{"formula": "Al2CuZr", "sg": "R-3m, No. 166", "xc": "r2SCAN meta-GGA", "bare Drude plasma energy [eV]": 3.21, "lowest principal unscreened plasma frequency [eV]": 2.79, "lowest plasmon energy [eV]": 16.28, "solar energy absorption of an opaque layer [%]": 44, "visible light transmittance of a 10 nm film [%]": 20, "hyperbolic window width [eV]": 0.00}
{"formula": "CoGa5Sc3", "sg": "P-62m, No. 189", "xc": "r2SCAN meta-GGA", "ε′(633 nm)": 7.2, "imaginary dielectric function ε_2(633 nm)": 29}
{"formula": "Mg2NiPt", "sg": "I4/mmm, No. 139", "xc": "r2SCAN meta-GGA", "PDOS(E_F) of nickel 3d orbitals per eV per atom of Ni": 0.29, "PDOS(E_F) of platinum 5d orbitals per eV per atom of Pt": 0.092}
{"formula": "Cu5Pd6Ta", "sg": "Cmmm, No. 65", "xc": "r2SCAN meta-GGA", "mean atoms-in-molecules (AIM) charge on Ta [e]": 1.64, "mean atoms-in-molecules (AIM) charge on Pd [e]": -0.41, "mean atoms-in-molecules (AIM) charge on Cu [e]": 0.17}